We ran r2SCAN on Li incorporated on the Mg sublattice (Li_Mg) (site 1 of 2) in Mg₂PbMnO₆ (R3) (1 in every 8 substituted) and found that its lattice parameter a is 5.184 Å, its lattice parameter c is 13.77 Å, its average of the 6 shortest interatomic distances from the doping site is 2.127 Å and its volume change per atom is -0.630 %.

When CuZn8 (I4/mmm) is calculated with r2SCAN, the lattice parameter a is 8.064 Å and the lattice parameter c is 3.808 Å.

When Bi incorporated on the Ge sublattice (Bi_Ge) (site 1 of 2) in Pd₂Ge (P31m) (1 in every 9 substituted) is calculated with r2SCAN, the lattice parameter a is 6.851 Å, the lattice parameter c is 3.438 Å, the average of the 9 shortest interatomic distances from the doping site is 2.707 Å and the volume change per atom is 3.304 %.

When Zr₂S (Cmcm) is calculated with r2SCAN, the lattice parameter a is 3.444 Å, the cell length b is 5.967 Å, the lattice parameter c is 11.93 Å, the mass density is 5.812 g/cc, the average distance from each atom to its closest neighbor is 2.654 Å and the average nearest-neighbor distance around Zr (CN = 3) is 2.655 Å.

We ran r2SCAN on W incorporated on the Ta sublattice (W_Ta) in a sheet of PtTa₂Se₆ (1 in every 6 substituted) and found that its lattice parameter a is 3.387 Å, its cell length b is 18.96 Å, its vertical distance between the top and bottom atoms is 3.893 Å, its average of the 7 shortest interatomic distances from the doping site is 2.598 Å and its relative change in area per atom is -1.103 %.

We ran r2SCAN on Al4P2AsSb (Amm2) and found that its lattice parameter a is 4.026 Å, its cell length b is 8.063 Å and its lattice parameter c is 11.42 Å.

We ran r2SCAN+rVV10 on SnAsTe₃ (R3m) and found that its lattice parameter a is 4.125 Å, its lattice parameter c is 30.50 Å, its mass density is 6.391 g/cc, its average distance from each atom to its closest neighbor is 2.910 Å and its avg. interlayer spacing is 10.16 Å.

We ran r2SCAN on Al incorporated on the Zn sublattice (Al_Zn) in MgZn₂O₃ (I4/mmm) (doped with 10% aluminum) and found that its lattice parameter a is 3.016 Å, its lattice parameter c is 12.76 Å, its average of the 6 shortest interatomic distances from the doping site is 1.960 Å and its volume change per atom is 0.859 %.

When Sn₃Ge₁₃ (Cm) is calculated with r2SCAN, the lattice parameter a is 14.34 Å, the cell length b is 8.284 Å and the lattice parameter c is 7.163 Å.

When Mg substituting for Cu in chalcopyrite CuGaTe2 (I-42d) (under +2% of biaxial strain in the (001) plane, 1 in 8) is calculated with PBEsol, the lattice parameter a is 6.104 Å, the lattice parameter c is 11.91 Å, the average of the 4 shortest interatomic distances from the doping site is 2.768 Å and the volume change per atom is 2.065 %.

We ran PBEsol on Mo incorporated on the Fe sublattice (Mo_Fe) in FeIr₃ (Pm-3m) (doped with 11.1% molybdenum) and found that its lattice parameter a is 3.784 Å and its average of the 12 shortest interatomic distances from the doping site is 2.687 Å.

When Al incorporated on the Nb sublattice (Al_Nb) in 2H-niobium diselenide (1 in every 8 substituted) is calculated with r2SCAN+D3(BJ), the lattice parameter a is 3.466 Å, the lattice parameter c is 12.93 Å, the average of the 6 shortest interatomic distances from the doping site is 2.602 Å and the volume change per atom is 0.573 %.

When Sn incorporated on the As sublattice (Sn_As) in ZrPt₅As (P4/mmm) (1 in every 4 substituted) is calculated with r2SCAN, the lattice parameter a is 4.030 Å, the lattice parameter c is 7.290 Å, the average of the 8 shortest interatomic distances from the doping site is 2.652 Å and the volume change per atom is 1.669 %.

We ran r2SCAN on Al substituting for Si (next to 2 Ag and 1 Si) in Y3Ag2Si4 (C2/m) (1 in 12) and found that its lattice parameter a is 10.77 Å, its cell length b is 4.243 Å, its lattice parameter c is 8.257 Å, its average of the 3 shortest interatomic distances from the doping site is 2.464 Å and its volume change per atom is 0.783 %.

When Ge incorporated on the C sublattice (Ge_C) (next to 4 Sn) in SnSi₃C (Imm2) (1 in every 10 substituted) is calculated with r2SCAN, the lattice parameter a is 3.722 Å, the cell length b is 3.781 Å, the lattice parameter c is 26.68 Å, the average of the 4 shortest interatomic distances from the doping site is 2.551 Å and the volume change per atom is 2.270 %.

We ran r2SCAN+rVV10 on NbW₃Se₅Te₃ (P3m1) and found that its lattice parameter a is 3.395 Å and its lattice parameter c is 27.37 Å.

We ran HSE06 on AuGaSe₂ (I-42m) and found that its lattice parameter a is 5.653 Å, its lattice parameter c is 13.65 Å, its mass density is 6.465 g/cc, its average distance from each atom to its closest neighbor is 2.428 Å and its minimum distance between any two atoms is 2.404 Å.

When vanadium incorporated on the Al sublattice (site 2 of 2) in D022 niobium trialuminide (1 in every 27 substituted) is calculated with r2SCAN, the lattice parameter a is 3.840 Å, the lattice parameter c is 8.583 Å, the average of the 12 shortest interatomic distances from the doping site is 2.800 Å and the volume change per atom is 0.387 %.

When Co₅Ga₃ (Cmmm) is calculated with r2SCAN, the lattice parameter a is 5.684 Å, the cell length b is 8.082 Å and the lattice parameter c is 4.033 Å.

We ran PBEsol on Al incorporated on the Zn sublattice (Al_Zn) in Ir₂CoZn (Cm) (1 in every 9 substituted) and found that its lattice parameter a is 4.671 Å, its cell length b is 2.698 Å, its lattice parameter c is 8.469 Å, its average of the 12 shortest interatomic distances from the doping site is 2.673 Å and its volume change per atom is 0.060 %.

When Ge substituting for Sn (site 2 of 2) in Sn2PtS3Se3 (P3m1) (1 in 8) is calculated with r2SCAN+D3(BJ), the lattice parameter a is 3.685 Å, the lattice parameter c is 17.45 Å, the average of the 6 shortest interatomic distances from the doping site is 2.523 Å and the volume change per atom is -1.003 %.

We ran r2SCAN on NbPd (P4/mmm) and found that its lattice parameter a is 2.799 Å, its lattice parameter c is 4.110 Å, its mass density is 10.28 g/cc, its average distance from each atom to its closest neighbor is 2.799 Å and its minimum distance between any two atoms is 2.799 Å.

When Si₆Ge₅S (P3m1) (long dopant–dopant distance) is calculated with r2SCAN, the lattice parameter a is 7.867 Å, the lattice parameter c is 9.596 Å and the minimum S–S separation is 4.724 Å.

We ran r2SCAN on Bi incorporated on the vanadium sublattice (Bi_V) in high-pressure δ-vanadium(V) oxide (1 in every 8 substituted) and found that its lattice parameter a is 12.11 Å, its cell length b is 4.712 Å, its lattice parameter c is 5.393 Å, its average of the 3 shortest interatomic distances from the doping site is 2.050 Å and its volume change per atom is 4.802 %.

We ran r2SCAN on Rh₂BiTe₃ (P-3) and found that its lattice parameter a is 7.843 Å and its lattice parameter c is 5.633 Å.

We ran r2SCAN on Ti3Ir (Fm-3m) and found that its lattice parameter a is 6.263 Å.

We ran r2SCAN on CsInVCl₆ (P312) (remark: not the ground state) and found that its lattice parameter a is 6.525 Å and its lattice parameter c is 7.894 Å.

When MgAg₈In₂ (C2/m) is calculated with r2SCAN, the lattice parameter a is 15.12 Å, the cell length b is 4.120 Å, the lattice parameter c is 6.710 Å, the mass density is 9.246 g/cc, the average distance from each atom to its closest neighbor is 2.886 Å and the conventional-cell β is 106.3 °.

When As incorporated on the N sublattice (As_N) in Y₃NO₃ (R-3m) (1 in every 4 substituted) is calculated with r2SCAN, the lattice parameter a is 6.838 Å, the lattice parameter c is 16.94 Å, the average of the 4 shortest interatomic distances from the doping site is 2.678 Å and the volume change per atom is 3.834 %.

We ran PBEsol on V₂Ni₃ (Cmcm) and found that its lattice parameter a is 12.64 Å, its cell length b is 4.380 Å, its lattice parameter c is 4.084 Å, its mass density is 8.166 g/cc, its average distance from each atom to its closest neighbor is 2.445 Å and its minimum distance between any two atoms is 2.437 Å.

We ran r2SCAN on Ga incorporated on the Co sublattice (Ga_Co) in MnRhCoGe (F-43m) (doped with 12.5% gallium) and found that its lattice parameter a is 5.927 Å, its average of the 8 shortest interatomic distances from the doping site is 2.634 Å and its volume change per atom is 1.694 %.

When N incorporated on the S sublattice (N_S) (4-fold site) in trivanadium tetrasulfide (P6₃/m) (1 in every 16 substituted) is calculated with r2SCAN, the lattice parameter a is 9.087 Å, the lattice parameter c is 3.214 Å, the average of the 4 shortest interatomic distances from the doping site is 2.139 Å and the volume change per atom is -0.403 %.